[MACE-MPA-0 (machine-learned potential)] FeGe2 (I4/mcm): V/N = 15 Å³/atom